Simulation summary

HSE06+D3 run on FeReF7 (#2) finished: volume = 14 Å³/atom
r²SCAN run on MnO3 (R-3c) finished: largest atomic moment = 2.19 μB, magnetisation = 0.31 T, size of the spin polarisation at Fermi level = 100 %
r²SCAN run on Y2Th2Cr8Al5GeC6 (#38) finished: volume = 14 Å³/atom
r2SCAN+rVV10 run on IrZn2Sb (#92) finished: formation energy = -0.2 eV/atom
r2SCAN+U run on MnFeSc2O6 (#157) finished: density = 4.46 g/cm³, energy above competing phases = 12 meV/atom
r2SCAN+rVV10 run on YAl3S6 (#9) finished: density = 2.67 g/cm³, energy above competing phases = 120 meV/atom, cohesive energy = 4.84 eV/atom
r2SCAN+rVV10 run on KSbTe2 (#166) finished: net magnetic moment = 0.0 μB/atom
r²SCAN run on Sr3Nb2As4 (#12) finished: formation energy = -1.0 eV/atom
r2SCAN+U run on Li36Ni9Ge2O31 (#5) finished: computed band gap = 3.0 eV
r²SCAN run on YCuZrS4 (Imma), (011) surface finished: surface energy = 0.6 J/m2
r²SCAN run on Li7O3 (R-3m) finished: volume = 9 Å³/atom
r²SCAN run on Sc3ZrN (#221) finished: density = 4.17 g/cm³, energy above competing phases = 202 meV/atom, cohesive energy = 5.20 eV/atom, states at Fermi level = 0.42 per eV per atom
r²SCAN run on FeNi4SiTe2 (#160) finished: gain of a spin spiral over the lowest collinear order = 0.0 meV per magnetic atom, twist of the spin spiral = 0 ° per nm, angle from collinear of the spiral's nearest spins that turn = 0.00 °
HSE06 run on Ra4BaThMo2O12 (P-1) finished: computed band gap = 1.5 eV
r²SCAN run on Y2MoN3 (#15) finished: density = 6.30 g/cm³, energy above competing phases = 208 meV/atom, cohesive energy = 6.03 eV/atom, states at Fermi level = 0.42 per eV per atom
r2SCAN+rVV10 run on CuWNO6 (#2) finished: net magnetic moment = 0.0 μB/atom